Simulation summary

| formula | system | functional | remark | reaction energy for separately adsorbed reactants and products [eV] |
|---|---|---|---|---|
| COH* → OH* + C* on O-precovered Ru(0001) (9.8 O/nm²) | 1.02 nm² cell | RPBE//rev-vdW-DF2 | not checked against measurements | 1.29 |
| dissociation of adsorbed MoO(CH<sub>2</sub>CHCH<sub>2</sub>) into adsorbed Mo(CH<sub>2</sub>CHCH<sub>2</sub>) and O on Mo(321) | - | rev-vdW-DF2 | this method puts whole depositions too far uphill | -0.17 |